DFT results

When a Lu-for-Y substitution (next to 12 Si) in yttrium rhodium silicide (Y$_{2}$RhSi$_{3}$) (P6$_{3}$/mmc, no. 194) (site fraction 1/8) is calculated with r²SCAN, the lattice parameter along the a axis is 8.132 Å, the c-axis length is 7.916 Å, the ⟨d⟩ from the doped site to its 12 NNs is 3.062 Å and the relative variation of the volume per atom is -0.794 %. When Pd substituting for Ge in A15 V3Ge (Pm-3n) (1 in 8) is calculated with r²SCAN, the lattice parameter along the a axis is 4.740 Å, the ⟨d⟩ from the doped site to its 12 NNs is 2.685 Å and the relative variation of the volume per atom is 0.286 %. We ran r²SCAN on potassium lutetium oxide (KLuO$_{2}$) (R-3m, no. 166) and found that its lattice parameter along the a axis is 3.372 Å and its c-axis length is 18.54 Å. We ran r²SCAN on a Ti-for-Ga substitution in Fe-Co-Ga compound FeCo$_{2}$Ga (Fm-3m, no. 225) (site fraction 1/8) (remark: doubtful) and found that its lattice parameter along the a axis is 5.690 Å, its ⟨d⟩ from the doped site to its 8 NNs is 2.456 Å and its relative variation of the volume per atom is 0.981 %. We ran r²SCAN on a Zn-for-Ga substitution (4-fold site) in Sr-Au-Ag-Ga compound Sr$_{2}$Au$_{4}$AgGa$_{3}$ (C222, no. 21) (site fraction 1/9) and found that its lattice parameter along the a axis is 6.343 Å, its lattice constant b is 6.382 Å, its c-axis length is 10.80 Å, its ⟨d⟩ from the doped site to its 4 NNs is 2.778 Å and its relative variation of the volume per atom is -0.170 %. We ran r²SCAN on a Sn-for-Mg substitution in Mg-Rh-Ga compound MgRhGa (P31m, no. 157) (site fraction 1/9) and found that its lattice parameter along the a axis is 6.595 Å, its c-axis length is 3.909 Å, its ⟨d⟩ from the doped site to its 15 NNs is 3.067 Å and its relative variation of the volume per atom is 0.756 %. When titanium molybdenum niobium sulfide (TiMo$_{2}$NbS$_{8}$) (Imm2, no. 44) is calculated with r²SCAN+D3(BJ), the lattice parameter along the a axis is 3.247 Å, the lattice constant b is 24.41 Å and the c-axis length is 5.632 Å. We ran r²SCAN on tin germanide (Sn$_{4}$Ge$_{3}$) (P1, no. 1) and found that its lattice parameter along the a axis is 4.374 Å, its lattice constant b is 7.590 Å and its c-axis length is 13.12 Å. When Bi substituting for Nb in D022 NbAl3 (I4/mmm) (1 in 9) is calculated with r²SCAN, the lattice parameter along the a axis is 3.882 Å, the c-axis length is 8.643 Å, the ⟨d⟩ from the doped site to its 12 NNs is 2.958 Å and the relative variation of the volume per atom is 3.271 %. We ran PBEsol on NaCeSe2 (R-3m) and found that its lattice parameter along the a axis is 4.234 Å and its c-axis length is 20.58 Å. In experiments on it, a = 4.303, c = 20.76 Å (NaFeO2 type). We ran PBEsol on yttrium gallium tin germanide (Y$_{2}$GaSnGe) (P2$_{1}$/m, no. 11) and found that its lattice parameter along the a axis is 4.161 Å, its lattice constant b is 8.567 Å and its c-axis length is 6.334 Å. We ran r²SCAN on CdSn5Se6 (C2/m) and found that its lattice parameter along the a axis is 7.331 Å, its lattice constant b is 12.63 Å and its c-axis length is 7.357 Å.